{"formula": "SiO2 on Si(001) under 1.5% biaxial compression", "case": "Si atom (bonded to 1 O at 1.62 Å and 3 Si at 2.30 to 2.31 Å; bonded to the added O; 7.4 Å into the Si from the interface) at interstitial O (charge 0; 8.1 Å into the Si from the interface) in a stack", "xc": "HSE06 ΔSCF", "remark": "atoms' shifts narrowly missed their lab check; one small model of the interface; the frozen core made Si's shifts 12% too large in test molecules", "ΔBE(Si 2p) vs. the interior mean of defect-free Si [eV]": 0.48}